* NiLi2O2 in P-3m1, ion: Li, by: vacancy, directions: 1: a search for hops corrected in HSE06 (with a learned potential, which alone relaxed some or all structures) activation energy for lithium migration by the vacancy mechanism along the most favourable path, calculated with HSE06 0.33 eV